Simulation summary

r2SCAN gives C49-TiSi2 on GaN(0001) an areal energy density of the interface of 0.84 J/m^2. In the lab, Au on InP shows a Schottky barrier for electrons of 0.5 eV ((110) face, UHV-cleaved, without H2S exposure) and a Schottky barrier for holes of 0.76 eV (298 K, vacuum-cleaved surface, capacitance intercept). r²SCAN with HSE06 band edges predicts that Au on InP(110) (remark: this method failed a lab check: a barrier's change between two contacts on one III–V crystal; this method failed a lab check: a barrier's change between two nitrides or other such compounds on Si or Ge) has an n-SBH of 0.53 eV and a p-SBH of 0.81 eV. r²SCAN+rVV10 gives a Cu2SiSe3(010)/BaMg2As2(0001) stack a work of separation per unit area of 0.75 J/m^2, a minimum distance across the interface d_min of 2.35 Å and an interfacial dipole energy of 1.28 eV. r²SCAN+rVV10 gives Fm-3m SrF2(111) on monolayer ZrS2 (remark: this method missed its lab check) an out-of-plane static dielectric constant of the film of 6.39. dielectric-dependent PBE0 gives amorphous Hf0.7Y0.3O1.35N0.34/GaN (remark: a learned potential made the glass) a calculated energy gap of the insulator of 4.645 eV. r²SCAN+rVV10 with dielectric-dependent hybrid r²SCAN band edges gives the AlAs(110)/Si(110) interface a valence-band offset (AlAs minus Si) of -0.71 eV. r²SCAN+rVV10 gives a NbIr3(110)/YSi(111) stack a work of separation per unit area of 4.32 J/m^2, a minimum distance across the interface d_min of 2.35 Å and a work function of NbIr3 minus that of YSi of 0.96 eV. r2SCAN gives Ni_Ti at the C54-TiSi2(311)/Si(111) interface (0.43×10¹⁴/cm²) (remark: another sort of site lies lower; an idealized interface; this method failed its lab check) a change in n-type Schottky barrier height (doped − undoped) of 0.01 eV.